Calculated properties

| Crystal | Symmetry | System | Functional | Remark | Result |
|---|---|---|---|---|---|
| Ti diffusion along the coincidence interface of Ru(0001) with Si-terminated 3C-SiC(111) | - | matched at 4:3 surface cells, rotated by 30°, SiC strained by 1.4% and 1.4% | r²SCAN | this method missed its lab check; an idealized interface | migration energy of the substitutional titanium–ruthenium vacancy complex along [2-1-10] 2.54 eV; migration energy of the substitutional titanium–ruthenium vacancy complex along [01-10] 2.54 eV; activation energy for migration of the Ti interstitial or interstitialcy along [2-1-10] 1.78 eV; activation energy for migration of the Ti interstitial or interstitialcy along [01-10] 1.78 eV |
| bare In0.5Ga0.5As(110) | - | Si atom (in Cl3Si; bonded to 3 Cl, and to As of the surface) of reacted SiCl4 (split into Cl3Si (on As) and Cl (on Ga)), coverage 0.69 per nm² | PBEsol ΔSCF on r²SCAN+rVV10 geometries | not checked against measurements; the alloy is an ordered stand-in; other products may be lower | Si 2p3/2 CLS relative to Si coordinated to 4 Cl in an isolated SiCl4 molecule -2.56 eV |
| GaN | P63mc | Cd on Ga's site at the perfect basal screw dislocation, Burgers vector 1/3⟨11-20⟩, line along ⟨11-20⟩, core structure: shuffle set, in the middle of a six-membered ring, one defect per 12.7 Å of line | r²SCAN | not checked against measurements | (0/-1) transition level above the bulk valence band maximum for the defect at the dislocation core 0.64 eV; (0/-1) transition level above the bulk valence band maximum for the defect in bulk material 0.23 eV |
| bixbyite In2O3 | Ia-3 | Co on In's site, on the In site with 6 O neighbours at a mean 2.18 Å, net spin 1 μB at charge +1 and 2 μB at charge 0, in a metastable form at charge 0 | HSE06 | a lower electronic state was found; the host also self-traps holes; such barriers missed their lab check, and real ones can be far lower | classical activation energy for hole capture at charge 0, from the CC diagram 0.02 eV; Marcus-theory energy barrier to hole capture, initial charge 0 0.01 eV |
| H-segregated W(001)/TiN(001) coincidence interface | - | one solute atom per 0.80 nm², matched at 8:9 surface cells, rotated by 45°, TiN strained by -0.2% and -0.2% | PBEsol | not checked against measurements; an idealized interface, with no sites tried inside the TiN | energy change on moving the solute from an interstitial site in bulk W to the most stable segregation site -1.18 eV |
| near-interface O dangling-bond defect backed by a single Ge, for GeO2 on Ge(111) | - | 5.3 Å into the amorphous GeO2 from interface 2 | HSE06 | one site in one model; one charge is only metastable; this method missed its lab check | (0/-1) charge transition level above the Ge VBM -0.60 eV; depth of the (0/-1) transition level below the Ge conduction band edge 1.27 eV; defect level (0/-1) above E_V of a-GeO2 2.77 eV; (0/-1) charge transition level below the CBM of amorphous GeO2 2.42 eV |
| the reaction cyclo[CH(SiI3)CHCHCHCH]* → cyclo[CH(SiI2)CHCHCHCH]* + I* on Mo/Si-terminated tetragonal MoSi2(110) | - | - | rev-vdW-DF2 | an earlier saddle may be higher | Si–I distance in the transition state, breaking bond 3.38 Å; modulus of the imaginary harmonic frequency of the transition structure on a rigid slab 31 cm⁻¹; net charge on the adsorbate at the saddle point (Bader partitioning) -0.79 e; ZPE correction to E_a,fwd -0.02 eV |
| clean Mo(110) surface | - | C atom (bonded to 2 H, N and C, and to Mo of the surface) of intact adsorbed Hf(NEt2)4, coverage 0.65 per nm² | RPBE ΔSCF on r²SCAN+rVV10 geometries | not checked against measurements | core-level C 1s binding-energy shift (relative to C bonded to 2 H, N and C in gaseous Hf(NEt2)4, a mean over 8 such atoms, after adding the adsorbate-free surface's work function) -0.63 eV |
| metathesis reaction SiF4 + SiH(CH3)3 → SiHF3 + SiF(CH3)3 in the gas phase | - | - | transition-state theory with Eckart tunneling on r²SCAN-D4//ωB97X-D3(BJ) | not checked against measurements | log10 rate constant (cm3 molecule-1 s-1, 100 °C, high-P limit) -33.3; log10 rate constant (cm3 molecule-1 s-1, 200 °C, high-P limit) -29.2; log10 rate constant (cm3 molecule-1 s-1, 300 °C, high-P limit) -26.5; log10 rate constant (cm3 molecule-1 s-1, 400 °C, high-P limit) -24.6 |
| H_ad on the Si-terminated NbSi2(10-12) slab already bearing 7.8 CH3O adsorbates per nm² | - | 1.53 nm² cell | r²SCAN+rVV10//rev-vdW-DF2 | the same calculation in rev-vdW-DF2 missed its lab check on clean surfaces; the surface itself rearranges | formation energy referenced to gas-phase H2 -0.17 eV; ΔΔE_ads vs. clean surface (positive = weaker binding) 0.37 eV |
| amorphous In-Ga oxide (In:Ga = 1:5) | - | O atom (bonded to 1 In and 2 Ga; 2.37 Å from the defect) at an O vacancy holding one H (charge +1; as H on metal; the missing O was bonded to 3 Ga; nearest metals Ga at 1.5 Å, Ga at 1.9 Å, Ga at 3.4 Å, Ga at 3.6 Å and Ga at 3.6 Å) | r²SCAN | not checked against measurements; a learned potential made the glass; includes a lasting rearrangement of the glass; without the cell's charged background, about 0.2 eV higher per unit of positive charge; with the core hole its sign may differ | initial-state O 1s binding energy relative to the average for oxygen in the defect-free film 0.12 eV; initial-state contribution to the O 1s binding energy shift, referenced to the same atom with no defect present 0.17 eV |
| TiB2 | P6/mmm | dissolved Sn, rich limits set by the pure elements or spontaneous vacancies, ignoring other compounds | PBEsol on r²SCAN geometries | the same calculation in r2SCAN missed its lab check; may not be converged with the cell's size; this route is in doubt | equilibrium activation energy for diffusion by the Ti vacancy mechanism, relative to its most stable site (Ti-rich limit) 11.54 eV; equilibrium activation energy for diffusion by the Ti vacancy mechanism, relative to its most stable site (B-rich limit) 7.55 eV |
| ruthenium monoaluminide | Pm-3m, no. 221 | vacancy-assisted Be migration, on Al's site, paired with a vacancy of Al | r²SCAN | - | Q_B(Be, TS) from Bader charge analysis 1.48 e; transition-state beryllium magnetic moment 0 μB; V_rel (saddle point) -2.8 Å³; shortest Be–Ru separation in the transition-state geometry 2.43 Å; shortest Be–Al separation in the transition-state geometry 2.79 Å |
| Si(100)-(2×1), with one H on each dimer atom | - | band of the Si-C stretch of CH bonded to two C and Si (mixed with the motion of the slab's own bonds; one mode per cell) at the reacting site after the step Si-H* + CoCp2 → Si-C5H5* + CoH(C5H5), 1.2 nm² cell | r²SCAN+rVV10 | the product may have lower forms; less sure, as it couples to atoms that were held | relative weight of the specified vibration in the band 42 % |
| first transition state in the aqueous cleavage of the Si-C bond of Si(OH)2-CH2 in the ring Si(OH)2CH2(SiH2CH2) (a cluster model of SiC or SiCO) by HF | - | 3 further explicit waters, etchant at 1 mol/L, associative path; at this point: Si-F forms and H transfer | B3LYP-D4/C-PCM | - | Si–C_LG distance (LG: leaving group) 1.886 Å; modulus of the imaginary frequency ω_i 222 cm⁻¹; incipient Si–F bond length 2.207 Å; entering group–reaction centre–leaving group angle 84 deg |
| wurtzite AlN | P63mc | C on N's site next to Ge on Al's site, charge +1, spin 1/2, about Cs symmetry, nucleus: Al with 3 N at 1.86 to 1.88 Å and 1 C at 2.10 Å, 2.1 Å from the atom with the most spin | DD-PBE0 on HSE06 geometries | the isotropic part lacks core polarization | ²⁷Al Fermi contact coupling A_iso 13.7 MHz; b(²⁷Al) = (A_∥ − A_iso)/2 15.8 MHz |
| the aqueous conversion of [Pd(C2H7NO)2]²⁺ (square planar, singlet, ligand bound by 2 alcohol OH and 2 amine N, protonated at coordinated alcohol O ×2) to [Pd(C2H7NO)2(H2O)2]²⁺ (square planar, singlet, ligand bound by 2 amine N, protonated at alcohol O ×2) | - | balanced by liquid water; ligand, in any protonation state: ethanolamine | PBE0-D3(BJ)/SMD//B3LYP-D4 with no outer waters | not checked against measurements | standard-state Gibbs free energy change (25 °C) 15.0 kJ mol⁻¹ |
| amorphous GaZnO_x (Ga/Zn = 2/1) | - | O atom (bonded to 3 Ga and 1 Zn; to 2 Ga and 2 Zn without the defect; 2.72 Å from the defect) at an O vacancy holding one H (charge +1; as H on metal; the missing O was bonded to 2 Ga and 2 Zn; nearest metals Ga at 2.2 Å, Zn at 2.4 Å, Ga at 2.4 Å, Zn at 2.6 Å and Ga at 3.5 Å) | LAK on r²SCAN geometries | such values missed their lab check; a learned potential made the glass | ¹⁷O C_Q -3.21 MHz |
| amorphous GaZnO_x (Ga/Zn = 5/1) | - | O atom (of those within 4 Å) whose 1s level changes most at an O vacancy (charge +2) | LAK ΔSCF on r²SCAN geometries | not checked against measurements; a learned potential made the glass; some sites include a lasting rearrangement of the glass | O 1s XPS BE shift variability between sites (1 SD, n = 35) 0.49 eV |
| α-quartz SiO2(0001) with 9.7 geminal silanols per nm², F-substituted at 6.3 OH sites per nm² | - | one impact of a neutral 50 eV Ar atom, incident along the normal, aimed at a point 0.1 Å from the highest Si atom, on a line that passes 1.10 Å from F 0.1 Å above the top and 1.50 Å from O 0.4 Å below the top, slab at 0 K, depths below the host's highest atom, negative above it | r²SCAN molecular dynamics | one trajectory, not a mean | ΔPE at 0.8 fs -0.02 eV; ΔPE at 5 fs 0.12 eV; ΔPE at 9.2 fs 1.54 eV; ΔPE at 13.6 fs 8.32 eV; ΔPE at 18.6 fs 14.31 eV; ΔPE at 22.2 fs 18.68 eV |
| polar o-ZrO2 with 6.25% of the cations replaced by Nd and 1.56% of the O sites left vacant as compensation | - | (111) film at +2% biaxial strain, one quasi-random Zr30Nd2O63 cell, single domain, axis 1 the long one and 3 along the polarization as counted from fluorite | PBEsol | not checked against measurements | clamped-film piezoelectric coefficient d33,f along the film normal 0.06 pm/V |
| Si0.5Ge0.5(100)(2×1) with two H per dimer (one on each atom) | - | etch step (*Si)Ge(OH)3 + H2O(g) + H2O(g) → *SiH + Ge(OH)4(g) + H2O(g) (H2O breaking the last Ge-Si back bond, with a second H2O as the proton's relay; once the site has reacted with 2 H2O), at the Ge that starts bonded to O at 1.78, O at 1.79, O at 1.80 and Si at 2.39 Å, whose 2.39 Å bond breaks, 1.22 nm² cell | transition-state theory on HSE06-D3(BJ)//r²SCAN+rVV10 | r2SCAN+rVV10 missed its lab check on barriers; a lower path may exist; one random arrangement of the alloy | base-10 logarithm of the first-order rate constant in s⁻¹ for reaction of the adsorbed reactant at 25 °C -20.5; base-10 logarithm of the first-order rate constant in s⁻¹ for reaction of the adsorbed reactant at 250 °C -6.5; base-10 logarithm of the first-order rate constant in s⁻¹ for reaction of the adsorbed reactant at 600 °C 0.9 |
| gas-phase WH(CH3)5 + BH3 ligand-exchange product complex before dissociation into WH2(CH3)4 and BH2CH3 | - | singlet | PW6B95-D3(BJ)//ωB97X-D3(BJ) | not checked against measurements | 298 K enthalpy referenced to the isolated reactants -164.5 kJ mol⁻¹ |
| post-reaction complex of the gas-phase protolysis InF2I + HI → InFI2 + HF | - | singlet | PBE0-D3(BJ)//ωB97X-D3(BJ) | not checked against measurements | 298 K enthalpy referenced to the isolated reactants -144.5 kJ mol⁻¹ |
| solid Mo(C4H7)(C5H5)(CO)2 (C4H7 has SMILES C=C([CH2-])C) | - | molecular crystal, space group P21/c, 4 formula units per primitive cell, hypothetical packing copied from the Cr analogue | rev-vdW-DF2 | this method missed its lab check on differences between like compounds; probably too high, as the crystal has no thermal expansion or disorder | sublimation entropy ΔS_sub at 298 K and 1 bar 208 J/(mol K) |
| gaseous OBr2 | - | name: oxygen dibromide | binary-encounter-Bethe (BEB) theory on G0W0 levels//ωB97X-D3(BJ) | not checked against measurements | Maxwell-averaged electron ionisation rate coefficient ⟨σv⟩ at T_e = 2 eV 2.5e-16 m³/s; Maxwell-averaged electron ionisation rate coefficient ⟨σv⟩ at T_e = 3 eV 2.2e-15 m³/s; Maxwell-averaged electron ionisation rate coefficient ⟨σv⟩ at T_e = 5 eV 1.4e-14 m³/s; Maxwell-averaged electron ionisation rate coefficient ⟨σv⟩ at T_e = 10 eV 7.1e-14 m³/s |
| outward C diffusion at the (0001) surface of ferromagnetic Co | - | 2.1 C atoms/nm², from its most stable site 2.15 to 4.3 Å deep to that up to 2.15 Å deep | r²SCAN+rVV10 on rescaled rev-vdW-DF2 geometries | the same calculation in rev-vdW-DF2 missed its lab check; a lower route may have been missed | energy barrier for the entire pathway, neglecting zero-point vibrational energy 2.05 eV |
| substitutional Cl on an Mo site at the coincidence interface between tetragonal MoSi2(110) and TiN(001) | - | one solute atom per 1.06 nm², matched at 6:12 surface cells, rotated by 1.7°, TiN strained by 2.7% and -3.8% | r²SCAN | this method missed its lab check; an idealized interface, with no sites tried inside the TiN; a lower, rearranged form on a fracture surface isn't counted | Rice-Wang change in cleavage work per impurity atom (negative when embrittling), impurity left on the TiN side of the cleaved interface -2.88 eV; W_sep(segregated) − W_sep(clean) per unit area, solute on the TiN fracture surface -0.43 J m⁻² |
| α-quartz germanium oxide | - | F atom occupying an O lattice site (F_O), net spin 0 μB at charge +1 and 1 μB at charge 0 | DD-r²SCAN | one charge is never the lowest (negative U) | (+1/0) defect level above the top of the valence band 5.98 eV; (+1/0) defect level below the bottom of the conduction band 1.84 eV |
| Ga dangling bond (backed by three N) with added SH near the interface of HfO2 on GaN(0001) | - | 0.7 Å into the GaN from interface 1, the Ga face, (0001), of GaN against HfO2 | HISS | one site in one model; a lower structure may be missing; the passivant also bonds to other atoms; its depth differs with its charge; the same calculation in HSE06 missed its lab check | Fermi level position above the GaN VBM where the stable charge state changes between +2 and 0 1.34 eV |
| the gas-phase dissociative ionization e⁻ + GaMe2(SiCl3) → GaMe2 + SiCl3⁺ + 2 e⁻ | - | - | CCSD(T)//ωB97X-D3(BJ) | not checked against measurements | thermochemical reaction threshold ΔE(0 K) 11.01 eV |
| reaction Co(iPr-amd)2* → Co(CH3CH(CH3)NC(CH3)NC(CH3)CH3)(iPr-amd)* + H* on Co/Si-terminated CoSi(100) precovered with 20.5 Co per nm² | - | 1.56 nm² cell, iPr-amd: N,N'-diisopropylacetamidinate | harmonic transition-state theory on r²SCAN+rVV10//rev-vdW-DF2 | the same calculation in rev-vdW-DF2 missed its lab check on clean surfaces' barriers; the energy of spin polarization is rev-vdW-DF2's; the slab's lower magnetic state isn't used; may be too fast, as any rise to the separated fragments isn't counted; may be off by tenths of an eV, from the treatment of spin; may be bound too weakly, as this method favours another spin | log₁₀ of the forward rate constant k_f (s⁻¹) at 200 °C 6.9; log₁₀ of the forward rate constant k_f (s⁻¹) at 300 °C 7.9; log₁₀ of the forward rate constant k_f (s⁻¹) at 400 °C 8.7 |